Simulation summary

(101)-oriented alpha-cristobalite SiO2 with 4.9 Q3 Si-OH surface sites per nm², band of the symmetric Si-Cl stretch of Cl bonded to Si (mixed with the skeletal bend at Si bonded to C, two Cl and O; one mode per cell) at the reacting site after the step O-H* + Si(nPr)Cl3 → O-Si(nPr)Cl2* + HCl, cell area 1.6 nm² | r2SCAN+rVV10 (remark: the product may have lower forms) | mean length of the stretching bonds 2.050 Å | Cartesian force constant between the bond's two atoms (along the bond) 14.0 eV/Å² | share of the named motion in the band 53 %